With PBEsol on HSE06 geometries, we obtain for the vacancy-boron pair (V(O)–B(Si)) in low quartz (silicon(IV) oxide) (charge 0, spin 1/2, about C1 symmetry, nucleus: O with 1 B at 1.36 Å and 1 Si at 1.62 Å, 3.55 Å from the atom with the most spin) an isotropic ¹⁷O hyperfine coupling a of -7.31 MHz, an axial ¹⁷O hyperfine coupling b (A∥ = a + 2b) of -1.51 MHz, a quadrupole coupling eQVzz/h of ¹⁷O of -5.51 MHz and a net spin on the atom (in its Voronoi cell) of 0.017 electrons.

With HSE, we obtain for Ti on Hf's site next to interstitial H in monoclinic HfO2 (P21/c) (charge 0, spin 1/2, about C1 symmetry, nucleus: O with 1 H at 1.80 Å, 2 Hf at 2.05 to 2.11 Å and 1 Ti at 2.09 Å, 2.09 Å from the atom with the most spin) an isotropic ¹⁷O hyperfine coupling a of 3.33 MHz, an axial ¹⁷O hyperfine coupling b (A∥ = a + 2b) of -1.84 MHz, a quadrupole coupling eQVzz/h of ¹⁷O of -1.06 MHz, a field-gradient asymmetry η of 0.79, a net spin on the atom (in its Voronoi cell) of 0.012 electrons and a net p spin on the atom (in its PAW sphere) of -0.001 electrons.